{"formula": "Y2O4", "sg": "P-3m1, #164", "case": "temperature: 600, bands: hse06, doping: 21", "xc": "Boltzmann transport at a constant relaxation time (r2SCAN's bands fitted to HSE06's, with spin-orbit coupling)", "Seebeck coefficient with 10²¹ holes per cm³ at 600 K from the bands alone [μV/K]": 259.9, "conductivity mass with 10²¹ holes per cm³ at 600 K [mₑ]": 3.45, "complexity factor with 10²¹ holes per cm³ at 600 K": 3.5, "peak power factor with holes at 600 K for 10 fs [μW/(cm K²)]": 55.1, "peak power factor with holes at 600 K for 10 fs along the best axis [μW/(cm K²)]": 115.0, "ratio of the best axis's peak power factor with holes at 600 K to the worst axis's at that doping": 4.5}